Simulation summary

When the reaction [C2H4S2]H* + MoCl5 → [C2H4S2]MoCl4* + HCl at a full inhibitor layer of 1,2-ethanedithiol (bound by ethanedithiol + NH2* → C2H5S2* + NH3; 3.4 per nm²) on amorphous Si3N4 with 4.3 NH2 and 4.3 NH per nm² (1.16 nm² cell, gas at 10 Pa) is calculated with transition-state theory on rev-vdW-DF2//r2SCAN+rVV10 (remark: not checked against measurements; its edge-sharing tetrahedra may be unusually reactive; one patch of a glass that a learned potential made; the reference layer relaxed to a lower form; the slab has a lower form; with estimated vibrations), the log10 of the site-normalized net reaction rate in s⁻¹ at 250 °C, with competing channels neglected is 1.7, the log10 of the site-normalized net reaction rate in s⁻¹ at 400 °C, with competing channels neglected is 1.2 and the log10 of the site-normalized net reaction rate in s⁻¹ at 550 °C, with competing channels neglected is 0.9.
When the reaction Hf(NO3)4 → HfN4O12* (with its ring open) at a full inhibitor layer of acetic acid (bound by AcOH → C2H3O2* + ½ H2; 7.6 per nm²) on clean ruthenium (0001) surface (surface cell area 1.57 nm², p = 10 Pa) is calculated with transition-state theory on rev-vdW-DF2//r2SCAN+rVV10 (remark: not checked against measurements; a product has no bond to the surface, and might desorb; an inhibitor lifts off the surface, over an unknown barrier; includes a rearrangement of the surface; the adsorbed precursor is ionized, so this holds only at about one per cell; the inhibitors move aside, over an unknown barrier; with estimated vibrations), the log10 of the site-normalized net reaction rate in s⁻¹ at 150 °C, with competing channels neglected is 0.2, the log10 of the site-normalized net reaction rate in s⁻¹ at 250 °C, with competing channels neglected is -0.2 and the log10 of the site-normalized net reaction rate in s⁻¹ at 350 °C, with competing channels neglected is -0.5.
We ran transition-state theory on ωB97M-V//r2SCAN+rVV10 on the reaction O-H* + Ru(tmm)(CO)3 → O-Ru(CO)3(tmm·H)* (Ru(tmm)(CO)3 = tricarbonyl(trimethylenemethane)ruthenium) at a full inhibitor layer of butanal (bound by butanal + H* → C4H9O*; 3.0 per nm²) on hydroxylated m-ZrO2(-111), bridging OH coverage 4.5 nm⁻² (surface cell area 1.33 nm², p = 10 Pa) (remark: not checked against measurements; from a constrained structure, not a true saddle; the product can fall back, so it assumes a further step that takes 1 s; the true top may be higher; with estimated vibrations) and found that its log10 of the site-normalized net reaction rate in s⁻¹ at 150 °C, with competing channels neglected is -22.5, its log10 of the site-normalized net reaction rate in s⁻¹ at 250 °C, with competing channels neglected is -20.8 and its log10 of the site-normalized net reaction rate in s⁻¹ at 350 °C, with competing channels neglected is -19.6.
When the reaction Hf(OiPr)4 → Hf(OiPr)3* + OiPr* (Hf(OiPr)4 = tetraisopropoxohafnium) on amorphous MoO3, OH coverage 4.1 nm⁻² (native MoOx model) (surface cell area 1.46 nm², p = 10 Pa) is calculated with transition-state theory on r2SCAN+rVV10 (remark: this method missed its lab check on sticking probabilities; crowded by its periodic images; from a constrained structure, not a true saddle; includes a rearrangement of the surface; one patch of a glass that a learned potential made; the product can fall back, so it assumes a further step that takes 1 s; with estimated vibrations), the log10 of the site-normalized net reaction rate in s⁻¹ at 150 °C, with competing channels neglected is 1.1, the log10 of the site-normalized net reaction rate in s⁻¹ at 250 °C, with competing channels neglected is 0.7, the log10 of the site-normalized net reaction rate in s⁻¹ at 350 °C, with competing channels neglected is -1.7 and the log10 of the site-normalized net reaction rate in s⁻¹ at 450 °C, with competing channels neglected is -3.9.
When the reaction [C5H7O2]* + Hf(NMe2)4 → NMe2* + [C5H7O2]Hf(NMe2)3* (Hf(NMe2)4 = tetrakis(dimethylamido)hafnium) at a full inhibitor layer of acetylacetone (enol) (bound by Hacac + OH* → C5H7O2* + H2O; 3.6 per nm²) on amorphous Al2O3 with 7.2 OH per nm² (1.11 nm² cell, gas at 10 Pa) is calculated with transition-state theory on ωB97M-V//r2SCAN+rVV10 (remark: not checked against measurements; a higher saddle may lie on the way; from a constrained structure, not a true saddle; one patch of a glass that a learned potential made; the product can fall back, so it assumes a further step that takes 1 s; the slab has a lower form; with estimated vibrations), the log10 of the site-normalized net reaction rate in s⁻¹ at 150 °C, with competing channels neglected is -20.0, the log10 of the site-normalized net reaction rate in s⁻¹ at 250 °C, with competing channels neglected is -19.7 and the log10 of the site-normalized net reaction rate in s⁻¹ at 350 °C, with competing channels neglected is -19.5.
We ran transition-state theory on ωB97M-V//r2SCAN+rVV10 on the reaction O-H* + SiH3(nBu) → O-SiH2(nBu)* + H2 (SiH3(nBu) = butylsilane) on methylated a-SiO2 (SiOCH model) with 2.8 Si-CH3 and 1.4 OH per nm² (surface cell area 1.45 nm², p = 10 Pa) (remark: r2SCAN+rVV10 missed its lab check on sticking probabilities; one patch of a glass that a learned potential made; the slab may have a lower form) and found that its log10 of the site-normalized net reaction rate in s⁻¹ at 150 °C, with competing channels neglected is -13.6, its log10 of the site-normalized net reaction rate in s⁻¹ at 250 °C, with competing channels neglected is -11.3, its log10 of the site-normalized net reaction rate in s⁻¹ at 350 °C, with competing channels neglected is -9.8 and its log10 of the site-normalized net reaction rate in s⁻¹ at 450 °C, with competing channels neglected is -8.6.
We ran transition-state theory on optB88-vdW//r2SCAN+rVV10 on the reaction Cl* + SiMe3(NMe2) → NMe2* + SiMe3Cl (SiMe3(NMe2) = (dimethylamino)trimethylsilane) on chlorinated (-111) face of monoclinic-phase HfO2 with 2.3 singly coordinated and 6.9 bridging Cl ligands per nm² (surface cell area 1.31 nm², p = 10 Pa) (remark: r2SCAN+rVV10 missed its lab check on sticking probabilities; includes the strain of a crowded layer) and found that its log10 of the site-normalized net reaction rate in s⁻¹ at 150 °C, with competing channels neglected is -29.5, its log10 of the site-normalized net reaction rate in s⁻¹ at 250 °C, with competing channels neglected is -24.6, its log10 of the site-normalized net reaction rate in s⁻¹ at 350 °C, with competing channels neglected is -21.2 and its log10 of the site-normalized net reaction rate in s⁻¹ at 450 °C, with competing channels neglected is -18.7.
When the reaction [S]* + Mo(NMe2)4 → NMe2* + [S]Mo(NMe2)3* (Mo(NMe2)4 = tetrakis(dimethylamido)molybdenum) at a full inhibitor layer of butanethiol (bound by BuSH → C4H9* + S* + ½ H2; 2.7 per nm²), less one molecule per cell, on bare W(110) (1.48 nm² cell, gas at 10 Pa) is calculated with transition-state theory on rev-vdW-DF2//r2SCAN+rVV10 (remark: not checked against measurements; from a constrained structure, not a true saddle; its electronic state is in doubt; the product can fall back, so it assumes a further step that takes 1 s; the top may be a constrained point on the way into the layer; with estimated vibrations), the log10 of the site-normalized net reaction rate in s⁻¹ at 150 °C, with competing channels neglected is -8.3, the log10 of the site-normalized net reaction rate in s⁻¹ at 250 °C, with competing channels neglected is -10.2 and the log10 of the site-normalized net reaction rate in s⁻¹ at 350 °C, with competing channels neglected is -11.4.
When the reaction [C5H7O2]* + MoCp2H2 → H* + [C5H7O2]MoH(C5H5)2* (MoCp2H2 = bis(cyclopentadienyl)dihydridomolybdenum) at a full inhibitor layer of acetylacetone (enol) (bound by Hacac → C5H7O2* + ½ H2; 3.3 per nm²) on bare Mo(110) (1.54 nm² cell, gas at 10 Pa) is calculated with transition-state theory on r2SCAN+rVV10 (remark: not checked against measurements; from a constrained structure, not a true saddle; its electronic state is in doubt; the final products' energy is unknown; with estimated vibrations), the log10 of the site-normalized net reaction rate in s⁻¹ at 150 °C, with competing channels neglected is -70.3, the log10 of the site-normalized net reaction rate in s⁻¹ at 250 °C, with competing channels neglected is -57.1 and the log10 of the site-normalized net reaction rate in s⁻¹ at 350 °C, with competing channels neglected is -48.1.
When the reaction MoCl5 → MoCl4* + Cl* at a full inhibitor layer of 3-hexyne (bound by hexyne → C6H9* + ½ H2; 3.4 per nm²) on clean cobalt (0001) surface (surface cell area 1.47 nm², p = 10 Pa) is calculated with transition-state theory on rev-vdW-DF2//r2SCAN+rVV10 (remark: not checked against measurements; a product has no bond to the surface, and might desorb; each molecule is taken to wait as the bound ion; from a constrained structure, not a true saddle; the adsorbed precursor is ionized, so this holds only at about one per cell; the product can fall back, so it assumes a further step that takes 1 s; with estimated vibrations), the log10 of the site-normalized net reaction rate in s⁻¹ at 250 °C, with competing channels neglected is -1.5, the log10 of the site-normalized net reaction rate in s⁻¹ at 400 °C, with competing channels neglected is -4.3 and the log10 of the site-normalized net reaction rate in s⁻¹ at 550 °C, with competing channels neglected is -6.1.
When the reaction H2 → H* + H* on clean platinum (111) surface (surface cell area 1.07 nm², p = 10 Pa) is calculated with transition-state theory on rev-vdW-DF2//r2SCAN+rVV10 (remark: r2SCAN+rVV10 missed its lab check on barriers; assumes that the H is carried off; its electronic state is in doubt; no saddle was found), the log10 of the site-normalized net reaction rate in s⁻¹ at 150 °C, with competing channels neglected is 5.3, the log10 of the site-normalized net reaction rate in s⁻¹ at 250 °C, with competing channels neglected is 5.2, the log10 of the site-normalized net reaction rate in s⁻¹ at 350 °C, with competing channels neglected is 5.2 and the log10 of the site-normalized net reaction rate in s⁻¹ at 450 °C, with competing channels neglected is 5.1.
When the reaction N-H* + RuCpEt(CO)2 → N-Ru(C5H5)(CO)2* + C2H6 (RuCpEt(CO)2 = dicarbonyl(cyclopentadienyl)(ethyl)ruthenium) on AlN(0001) with a mixed 3:1 NH2:NH3 termination, one group on every top Al atom (surface cell area 1.00 nm², p = 10 Pa) is calculated with transition-state theory on ωB97M-V//r2SCAN+rVV10 (remark: r2SCAN+rVV10 missed its lab check on sticking probabilities; a lower path may exist; the polar slab has an unscreened field; with estimated vibrations), the log10 of the site-normalized net reaction rate in s⁻¹ at 150 °C, with competing channels neglected is -26.9, the log10 of the site-normalized net reaction rate in s⁻¹ at 250 °C, with competing channels neglected is -21.8, the log10 of the site-normalized net reaction rate in s⁻¹ at 350 °C, with competing channels neglected is -18.3 and the log10 of the site-normalized net reaction rate in s⁻¹ at 450 °C, with competing channels neglected is -15.7.
We ran transition-state theory on r2SCAN+rVV10 on the reaction [C2H5O]* + Mo(NtBu)2(NMe2)2 → NMe2* + [C2H5O]Mo(NtBu)2(NMe2) (Mo(NtBu)2(NMe2)2 = bis(tert-butylimido)bis(dimethylamido)molybdenum) at a full inhibitor layer of ethanol (bound by EtOH → C2H5O* + ½ H2; 6.7 per nm²), less one molecule per cell, on clean TiN(100) surface (surface cell area 1.78 nm², p = 10 Pa) (remark: not checked against measurements; from a constrained structure, not a true saddle; with estimated vibrations) and found that its log10 of the site-normalized net reaction rate in s⁻¹ at 150 °C, with competing channels neglected is -29.8, its log10 of the site-normalized net reaction rate in s⁻¹ at 250 °C, with competing channels neglected is -25.5 and its log10 of the site-normalized net reaction rate in s⁻¹ at 350 °C, with competing channels neglected is -22.6.
We ran transition-state theory on ωB97M-V//r2SCAN+rVV10 on the reaction [C5H6N]* + Ru(tmm)(CO)3 → [C5H6N]Ru(tmm)(CO)2* + CO (Ru(tmm)(CO)3 = tricarbonyl(trimethylenemethane)ruthenium) at a full inhibitor layer of pyridine (bound by pyridine + H* → C5H6N*; 1.4 per nm²) on amorphous TiO2 with 4.1 OH per nm² (1.46 nm² cell, gas at 10 Pa) (remark: not checked against measurements; a product has no bond to the surface, and might desorb; from a constrained structure, not a true saddle; one patch of a glass that a learned potential made; other bonds change too; the reference layer relaxed to a lower form; with estimated vibrations) and found that its log10 of the site-normalized net reaction rate in s⁻¹ at 150 °C, with competing channels neglected is -19.7, its log10 of the site-normalized net reaction rate in s⁻¹ at 250 °C, with competing channels neglected is -16.0 and its log10 of the site-normalized net reaction rate in s⁻¹ at 350 °C, with competing channels neglected is -13.4.
When the reaction [C6H6N]* + MoCl5 → Cl* + [C6H6N]MoCl4 at a full inhibitor layer of aniline (bound by aniline + OH* → C6H6N* + H2O; 3.9 per nm²), less one molecule per cell, on amorphous Ta2O5 with 4.7×10¹⁴ OH/cm² (surface cell area 1.27 nm², p = 10 Pa) is calculated with transition-state theory on optB88-vdW//r2SCAN+rVV10 (remark: not checked against measurements; an unconfirmed saddle; in the adsorbed product the ligand only bridges to the surface; one patch of a glass that a learned potential made; the adsorbed precursor is ionized, so this holds only at about one per cell; the separated products may be too high; the slab has a lower form; with estimated vibrations), the log10 of the site-normalized net reaction rate in s⁻¹ at 250 °C, with competing channels neglected is 3.1, the log10 of the site-normalized net reaction rate in s⁻¹ at 400 °C, with competing channels neglected is 2.3 and the log10 of the site-normalized net reaction rate in s⁻¹ at 550 °C, with competing channels neglected is 1.7.
We ran transition-state theory on rev-vdW-DF2//r2SCAN+rVV10 on the reaction O-H* + MoCl5 → O-MoCl4* + HCl at a full inhibitor layer of bis(dimethylamino)dimethylsilane (bound by SiMe2(NMe2)2 + H* → SiC4H12N* + C2H7N; 1.4 per nm²), less one molecule per cell, on Cu2O(100) with 5.6 bridging OH per nm² (a model of copper's native oxide) (1.43 nm² cell, gas at 10 Pa) (remark: not checked against measurements; with estimated vibrations) and found that its log10 of the site-normalized net reaction rate in s⁻¹ at 250 °C, with competing channels neglected is 4.1, its log10 of the site-normalized net reaction rate in s⁻¹ at 400 °C, with competing channels neglected is 4.1 and its log10 of the site-normalized net reaction rate in s⁻¹ at 550 °C, with competing channels neglected is 4.0.
When the reaction Hacac → acac* + H* (by O-H scission; Hacac = acetylacetone (enol)) on clean copper (111) surface (surface cell area 0.88 nm², p = 10 Pa) is calculated with transition-state theory on optB88-vdW//r2SCAN+rVV10 (remark: r2SCAN+rVV10 missed its lab check on sticking probabilities; assumes that the H is carried off), the log10 of the site-normalized net reaction rate in s⁻¹ at 150 °C, with competing channels neglected is -3.2, the log10 of the site-normalized net reaction rate in s⁻¹ at 250 °C, with competing channels neglected is -2.6, the log10 of the site-normalized net reaction rate in s⁻¹ at 350 °C, with competing channels neglected is -2.1 and the log10 of the site-normalized net reaction rate in s⁻¹ at 450 °C, with competing channels neglected is -1.7.